optB88-vdW//r2SCAN+rVV10 run on α-cristobalite SiO₂(101) with a surface OCH₃ density of 4.9 nm⁻², reaction HfCl4 → HfCl3* + Cl* (opening one of the surface's Si-O bonds), slab cell with a surface area of 1.63 nm² (remark: r2SCAN+rVV10 missed its lab check on barriers; a higher saddle may lie on the way) finished: activation barrier from the adsorbed state = 1.73 eV, ΔE_TS (vs. separated reactants) = 0.69 eV
transition-state theory on optB88-vdW//r2SCAN+rVV10 run on clean (0001) surface of ruthenium, reaction TiBr4 → TiBr4* (between the inhibitors) at a full inhibitor layer of butanethiol (bound by BuSH → C4H9S* + ½ H2; 5.7 per nm²), less one molecule per cell,, surface cell area 1.57 nm², p = 10 Pa (remark: not checked against measurements; from a constrained structure, not a true saddle; the adsorbed precursor is ionized, so this holds only at about one per cell; the inhibitors move aside, over an unknown barrier; the product can fall back, so it assumes a further step that takes 1 s; the top may be a constrained point on the way into the layer; with estimated vibrations) finished: common logarithm of the net per-site reaction rate in s⁻¹ at 250 °C, competition from other reactions ignored = -3.8, common logarithm of the net per-site reaction rate in s⁻¹ at 400 °C, competition from other reactions ignored = -3.6, common logarithm of the net per-site reaction rate in s⁻¹ at 550 °C, competition from other reactions ignored = -5.2
r2SCAN+rVV10 run on amorphous HfO₂ with 6.7×10¹⁴ OH/cm², reaction [C8H17S]* + HfCp(NMe2)3 → NMe2* + [C8H17S]Hf(C5H5)(NMe2)2 (HfCp(NMe2)3 = (cyclopentadienyl)tris(dimethylamido)hafnium) at a full inhibitor layer of 1-octanethiol (bound by OctSH + OH* → C8H17S* + H2O; 4.2 per nm²), slab cell with a surface area of 1.19 nm² (remark: not checked against measurements; from a constrained structure, not a true saddle; one patch of a glass that a learned potential made) finished: ΔE_TS (vs. separated reactants) = 3.45 eV, activation barrier from the adsorbed state = 4.16 eV
rev-vdW-DF2//r2SCAN+rVV10 run on bare amorphous Al₂O₃ substrate, reaction Ru(tmm)(CO)3 → RuC7H6O3* (in which its C bonds to the surface's O; Ru(tmm)(CO)3 = tricarbonyl(trimethylenemethane)ruthenium), slab cell with a surface area of 1.11 nm² (remark: r2SCAN+rVV10 missed its lab check on barriers; one patch of a glass that a learned potential made; the adsorbed molecule has a nearly broken bond) finished: activation barrier from the adsorbed state = 0.66 eV
r2SCAN+rVV10 run on clean (110) surface of tungsten, reaction [C6H5N]H* + HfCp(OMe)3 → [C6H5N]Hf(C5H5)(OMe)2* + MeOH (HfCp(OMe)3 = (cyclopentadienyl)trimethoxohafnium) at a full inhibitor layer of aniline (bound by aniline → C6H6N* + ½ H2; 2.7 per nm²), slab cell with a surface area of 1.48 nm² (remark: not checked against measurements) finished: ΔE_TS (vs. separated reactants) = 0.02 eV, activation barrier from the adsorbed state = 0.93 eV, final-state energy with products adsorbed, relative to reactants at infinite separation = -0.23 eV, reaction energy between isolated reactants and isolated products = 0.32 eV
transition-state theory on optB88-vdW//r2SCAN+rVV10 run on clean (111) surface of copper, reaction [C4H9S]* + Si(OH)(OtBu)3 → OH* + [C4H9S]Si(OtBu)3 (Si(OH)(OtBu)3 = tris(tert-butoxy)(hydroxy)silane) at a full inhibitor layer of butanethiol (bound by BuSH → C4H9S* + ½ H2; 6.1 per nm²), less one molecule per cell,, surface cell area 1.48 nm², p = 10 Pa (remark: not checked against measurements; a surface atom is drawn up, over an unknown barrier; an inhibitor lifts off the surface, over an unknown barrier; from a constrained structure, not a true saddle; the final products' energy is unknown; with estimated vibrations) finished: common logarithm of the net per-site reaction rate in s⁻¹ at 150 °C, competition from other reactions ignored = -31.6, common logarithm of the net per-site reaction rate in s⁻¹ at 250 °C, competition from other reactions ignored = -25.9, common logarithm of the net per-site reaction rate in s⁻¹ at 350 °C, competition from other reactions ignored = -22.0
rev-vdW-DF2//r2SCAN+rVV10 run on pristine TiN(100), reaction [C2H2N3]* + Mo(CO)6 → [C2H2N3]Mo(CO)5* + CO at a full inhibitor layer of 1,2,4-triazole (bound by triazole → C2H2N3* + ½ H2; 5.6 per nm²), less one molecule per cell,, slab cell with a surface area of 1.78 nm² (remark: not checked against measurements; from a constrained structure, not a true saddle) finished: ΔE_TS (vs. separated reactants) = 0.74 eV, activation barrier from the adsorbed state = 1.41 eV
optB88-vdW//r2SCAN+rVV10 run on bare Ir(111), full inhibitor layer of (dimethylamino)trimethylsilane (bound by SiMe3(NMe2) → SiC5H14N* + ½ H2), 1.59 nm² cell, 1.9 molecules per nm² (remark: r2SCAN+rVV10 missed its lab check on layers' densities and losses) finished: total reaction energy of the layer divided by its number of molecules = -0.98 eV
rev-vdW-DF2//r2SCAN+rVV10 run on bare Co(0001), reaction [C5H7O2]* + CoCp(CO)2 → [C5H7O2]Co(C5H5)(CO)* + CO (CoCp(CO)2 = dicarbonyl(cyclopentadienyl)cobalt) at a full inhibitor layer of acetylacetone (enol) (bound by Hacac → C5H7O2* + ½ H2; 2.7 per nm²), 1.47 nm² cell (remark: not checked against measurements) finished: final-state energy with products adsorbed, relative to reactants at infinite separation = 1.62 eV, reaction energy between isolated reactants and isolated products = 1.70 eV
transition-state theory on optB88-vdW//r2SCAN+rVV10 run on pristine NiAl(110), tetrakis(dimethylamido)hafnium adsorbed on a full inhibitor layer of butanethiol (bound by BuSH → C4H9S* + ½ H2; 6.5 per nm²), slab cell with a surface area of 0.92 nm² (remark: not checked against measurements; crowded by its periodic images; with estimated vibrations) finished: log10(k_des/s⁻¹) for molecular desorption at 150 °C = 10.1, log10(k_des/s⁻¹) for molecular desorption at 250 °C = 11.8, log10(k_des/s⁻¹) for molecular desorption at 350 °C = 13.0
transition-state theory on optB88-vdW//r2SCAN+rVV10 (no better than guessing on published processes) run on native CoOx, as wurtzite CoO(0001) with 5.7 bridging OH per nm², versus non-crystalline SiO₂ with 4.1 OH per nm², initial uptake of bis(cyclopentadienyl)dimethylhafnium with no inhibitor, 10 Pa precursor partial pressure (remark: r2SCAN+rVV10 missed its lab check on sticking probabilities; first steps on ideal surfaces, not a film's selectivity; one patch of a glass that a learned potential made; the slab has a lower form; this approach missed its lab check on selectivity; this method nearly closes the oxide's gap; uptake on oxidised Co is rough) finished: base-10 logarithm of the oxidized-Co-to-SiO₂ uptake rate ratio at 150 °C = -1.2, base-10 logarithm of the oxidized-Co-to-SiO₂ uptake rate ratio at 250 °C = -2.7, base-10 logarithm of the oxidized-Co-to-SiO₂ uptake rate ratio at 350 °C = -3.2
transition-state theory on optB88-vdW//r2SCAN+rVV10 run on wurtzite CoO(0001) with 5.7 bridging OH per nm² (a model of cobalt's native oxide), reaction O-H* + HfCl4 → O-HfCl3* + HCl at a full inhibitor layer of 3-hexyne (bound by hexyne + H* → C6H11*; 2.8 per nm²), 1.40 nm² cell, gas at 10 Pa (remark: not checked against measurements; from a constrained structure, not a true saddle; the separated products may be too high; the true top may be higher; this method nearly closes the oxide's gap; with estimated vibrations) finished: common logarithm of the net per-site reaction rate in s⁻¹ at 150 °C, competition from other reactions ignored = -5.7, common logarithm of the net per-site reaction rate in s⁻¹ at 250 °C, competition from other reactions ignored = -4.8, common logarithm of the net per-site reaction rate in s⁻¹ at 350 °C, competition from other reactions ignored = -4.2
transition-state theory on r2SCAN+rVV10 run on Si₀.₅Ge₀.₅(100):OH,H with OH on Si and H on Ge in each dimer, alternating sides along the row, reaction O-H* + MoO2Cl2 → O-MoOCl2(OH)*, surface cell area 1.22 nm², p = 10 Pa (remark: this method missed its lab check on sticking probabilities; a lower, reacted state exists; one random arrangement of the alloy; with estimated vibrations) finished: base-10 logarithm of the Arrhenius A factor for reaction from the adsorbed precursor state in s⁻¹ at 250 °C = 12.7, log10 of the forward rate constant from the adsorbed state (s⁻¹) at 250 °C = 4.8
transition-state theory on ωB97M-V//r2SCAN+rVV10 run on hydroxylated monoclinic ZrO2(-111), with 4.5 bridging OH per nm², carrying the product of Ru(acac)2(CO)2 → Ru(acac)(CO)2* + acac*, reaction Ru(acac)(CO)2* + H2 → RuH(CO)2* + Hacac, surface cell area 1.33 nm², p = 10 Pa (remark: not checked against measurements; a higher saddle may lie on the way; the precursor's own reaction is doubtful) finished: Arrhenius activation energy at 250 °C, relative to the adsorbed state = 1.41 eV, log10 of the forward rate constant from the adsorbed state (s⁻¹) at 250 °C = -3.3, decadic logarithm of the reverse reaction rate constant, k in s⁻¹, at 250 °C = 12.1, log10 of the reactive sticking probability at 250 °C = -15.8
r2SCAN+rVV10 run on (0001) face of 4H-SiC with a single hydrogen atom on every outermost silicon, (1-ethyl-1,4-cyclohexadiene)(ethylbenzene)ruthenium adsorbed, slab cell with a surface area of 0.98 nm² (remark: crowded by its periodic images; on the hexagonally stacked one of this polytype's two terraces) finished: d_min(H_mol–H_surf) = 2.14 angstrom, Δd_max(Ru–C)/d_0 upon adsorption = 3 %, net Bader charge of the adsorbed molecule = -0.02 e
r2SCAN+rVV10 run on bare c-TaN(100) (distorted), reaction Hf(NMe2)4 → Hf(NMe2)3* + NMe2* (Hf(NMe2)4 = tetrakis(dimethylamido)hafnium) at a full inhibitor layer of aniline (bound by aniline → C6H6N* + ½ H2; 3.9 per nm²), less one molecule per cell,, slab cell with a surface area of 1.54 nm² (remark: not checked against measurements; a structure isn't fully relaxed; from a constrained structure, not a true saddle; its electronic state is in doubt; the ideal slab's distortion is peculiar to this cell; the true top may be higher) finished: ΔE_TS (vs. separated reactants) = 2.19 eV, activation barrier from the adsorbed state = 3.39 eV, E_TS(inhibited) − E_TS(uninhibited), each at its best site = 5.52 eV
transition-state theory on optB88-vdW//r2SCAN+rVV10 run on clean (110) surface of molybdenum, reaction [C4H9S]* + Si(NCO)4 → NCO* + [C4H9S]Si(NCO)3 at a full inhibitor layer of butanethiol (bound by BuSH → C4H9S* + ½ H2; 5.9 per nm²), surface cell area 1.54 nm², p = 10 Pa (remark: not checked against measurements; from a constrained structure, not a true saddle; its electronic state is in doubt; the top may be a constrained point on the way into the layer; with estimated vibrations) finished: Arrhenius activation energy at 250 °C, relative to the adsorbed state = 2.58 eV, log10 of the forward rate constant from the adsorbed state (s⁻¹) at 250 °C = -17.3
transition-state theory on optB88-vdW//r2SCAN+rVV10 run on clean (111) surface of rhodium, MoO2Cl2 adsorbed, surface cell area 0.99 nm², p = 10 Pa (remark: not checked against measurements; its electronic state is in doubt; r2SCAN+rVV10's magnetism here may be an artefact) finished: common logarithm of the fraction of sites occupied by the intact molecule at equilibrium at 250 °C, disregarding reactions = 0.0